DFT (r2SCAN) predicts that the (11-20) trigonal Co$_3$Ru$_5$ surface (P3m1) (4.0 Å thin film) has a density of states N(E) averaged over approximately E$_F$ ± 0.2 eV of 1.034 states/eV per atom, a spin polarization near the Fermi level of -12.42 % and a largest local magnetic moment (spin contribution) of 2.180 Bohr magnetons.
hybrid DFT (HSE06) predicts that orthorhombic Ti$_2$As (Pnma) has a calculated E$_g$ of 0.00 eV.
hybrid DFT (HSE06) predicts that monoclinic ordered CdTe$_{0.125}$Se$_{0.5}$S$_{0.375}$ (Cm) has a volumetric mass density of 5.258 g/cm³, an avg. NN distance r$_{NN}$ of 2.600 Å, an a-axis lattice constant of 14.08 Å, a lattice parameter b of 8.629 Å, a lattice parameter c of 10.27 Å and a lattice angle β of the conventional cell of 133.3 degrees.
DFT (r2SCAN) predicts that the (100) surface of BeCd3Te4 (I-42m) (6.3 Å film) has a surface energy per unit area of 0.72 J/m².
MACE-MPA-0 (machine-learned potential) gives Rb2KP (Cmcm, #63) a V/N of 39.3 A^3/atom.
hybrid DFT (HSE06) gives scandium replacing titanium (next to 3 In, 8 Pd and 3 Ti) in trigonal InPd$_3$Ti$_2$ (P-3m1) (substitution level 1/12) a density of states N(E) averaged over approximately E$_F$ ± 0.4 eV of 0.579 states/eV per atom.
HSEsol gives hexagonal Cu$_2$Co (P-6m2) a density of states N(E) averaged over approximately E$_F$ ± 0.2 eV of 0.275 states/eV per atom, a spin polarization near the Fermi level of -13.57 % and a largest local magnetic moment (spin contribution) of 2.087 Bohr magnetons.
PET-OMat-S (machine-learned potential) gives a neutral La-on-Ga antisite (site 3 of 3) in La2Pd3Ga4Sn (P-4m2) (30-atom cell, from the pure elements) a formation enthalpy of 1.52 eV.
HSE06+D3(BJ) predicts that trigonal ordered Hf$_{0.25}$Zr$_{0.75}$Se$_{1.5}$Te$_{0.5}$ (P3m1) has a density of states N(E) averaged over approximately E$_F$ ± 0.4 eV of 0.132 states/eV per atom.
BEEF-vdW gives a neutral C interstitial in Ti5Ru6Al (Immm) (24-atom cell) a density of states N(E) averaged over approximately E$_F$ ± 0.4 eV of 0.394 states/eV per atom.
N12 gives the (11-20) trigonal InCdRbCl$_6$ surface (P312) (10.0 Å thin film) a calculated E$_g$ of 3.18 eV.
DFT-LDA predicts that the neutral niobium self-interstitial in rhombohedral MoNbSe$_4$ (R3m) (24 atoms per supercell) (remark: doubtful: the average over energy may be far from the value at the Fermi level itself, and can even change the other way) has a density of states N(E) averaged over approximately E$_F$ ± 0.4 eV of 0.444 states/eV per atom.